## WSTe, atomically thin sheet, bilayer, 180° twist, S on top of W
DFT-LDA results
remark: doubtful
E<sub>vac</sub> − E<sub>F</sub>: 3.31 eV

## Cd2AsBr, sheet, two layers, turned 180°, Cd over Br
PBE+D3(BJ) results
remark: doubtful
E<sub>vac</sub> − E<sub>F</sub>: 4.51 eV

## B<sub>2</sub>S<sub>2</sub>Te, atomically thin sheet, parallel-stacked bilayer with S directly above non-interfacial S
DFT-LDA results
E<sub>vac</sub> − E<sub>F</sub>: 3.81 eV

## HgGeSe<sub>2</sub>, atomically thin sheet, bilayer, 180° twist, Se above a hollow site
DFT (PBEsol) results
remark: doubtful
E<sub>vac</sub> − E<sub>F</sub>: 5.67 eV

## PtNiSe2, sheet, two layers, turned 180°, Se over Ni
PBE+D3(BJ) results
remark: doubtful
E<sub>vac</sub> − E<sub>F</sub>: 5.02 eV

## NbNI, atomically thin sheet
DFT-LDA results
E<sub>vac</sub> − E<sub>F</sub>: 3.95 eV

## GeSb<sub>2</sub>S<sub>4</sub>, atomically thin sheet, bilayer, 180° twist, S on top of S
DFT-LDA results
remark: doubtful
E<sub>vac</sub> − E<sub>F</sub>: 6.23 eV

## GeBiSbS4, sheet, two layers, parallel, S over Ge
DFT (PBEsol) results
remark: doubtful
E<sub>vac</sub> − E<sub>F</sub>: 5.93 eV

## niobium(IV) sulfide (NbS<sub>2</sub>), atomically thin sheet, parallel bilayer, S-on-S stacking
DFT-LDA results
E<sub>vac</sub> − E<sub>F</sub>: 6.35 eV

## Ge<sub>2</sub>P<sub>2</sub>Te, atomically thin sheet, bilayer, 180° twist, P on top of P
r2SCAN+D3(BJ) results
E<sub>vac</sub> − E<sub>F</sub>: 5.08 eV

## tantalum disulphide (TaS<sub>2</sub>), atomically thin sheet
rev-vdW-DF2 results
E<sub>vac</sub> − E<sub>F</sub>: 5.26 eV

## CoI2, sheet, two layers, parallel, I over I
rev-vdW-DF2 results
E<sub>vac</sub> − E<sub>F</sub>: 4.79 eV

## iron dibromide (FeBr<sub>2</sub>), atomically thin sheet, 2L, parallel, top-layer Br over bottom-layer Fe
rev-vdW-DF2 results
E<sub>vac</sub> − E<sub>F</sub>: 5.41 eV

## HfSTe, atomically thin sheet, parallel-stacked bilayer with S in the hollow position
DFT-LDA results
E<sub>vac</sub> − E<sub>F</sub>: 5.50 eV

## C, sheet, two layers, parallel, C over C
rev-vdW-DF2 results
remark: doubtful
E<sub>vac</sub> − E<sub>F</sub>: 4.43 eV

## Al<sub>2</sub>PbGeI<sub>2</sub>, atomically thin sheet, bilayer, 180° twist, I on top of Al
PBE+D3(BJ) results
remark: doubtful
E<sub>vac</sub> − E<sub>F</sub>: 3.84 eV

## TiSeTe, atomically thin sheet
DFT-LDA results
remark: doubtful
E<sub>vac</sub> − E<sub>F</sub>: 5.00 eV

## PtSeTe, sheet, two layers, parallel, Te over Te
DFT (PBE) results
remark: doubtful
E<sub>vac</sub> − E<sub>F</sub>: 5.17 eV

## HfSeTe, atomically thin sheet, 2L, parallel, top-layer Te over bottom-layer Hf
DFT-LDA results
remark: doubtful
E<sub>vac</sub> − E<sub>F</sub>: 5.17 eV

## yttrium monochloride (YCl), atomically thin sheet, bilayer, 180° twist, Cl on top of Y
DFT-LDA results
E<sub>vac</sub> − E<sub>F</sub>: 5.03 eV

## vanadium(IV) telluride (VTe<sub>2</sub>), atomically thin sheet, bilayer, 180° twist, Te on top of Te
DFT-LDA results
E<sub>vac</sub> − E<sub>F</sub>: 5.23 eV

## SnSiCS, atomically thin sheet, bilayer, 180° twist, Sn on top of Sn
LAK results
remark: doubtful
E<sub>vac</sub> − E<sub>F</sub>: 3.41 eV

## ZrSeTe, atomically thin sheet, bilayer, 180° twist, Se on top of Te
PBE+D3(BJ) results
remark: doubtful
E<sub>vac</sub> − E<sub>F</sub>: 4.92 eV

## InSbTe<sub>3</sub>, atomically thin sheet, bilayer, one layer rotated by 180°, Te over deeper-lying Te
PBE+D3(BJ) results
remark: doubtful
E<sub>vac</sub> − E<sub>F</sub>: 4.57 eV